Formula	Case	Method	Remark	Most stable charge state from VBM to CBM of ML MoS2 [e]
near-interface hydrogen interstitial in a-HfO2/ML-MoS2	on the a-HfO2 side, 0.2 Å from interface 1, bonds: 1 O at charge +1, 1 Hf at charge -1	r2SCAN+rVV10	one site in one model; shallow levels aren't counted	1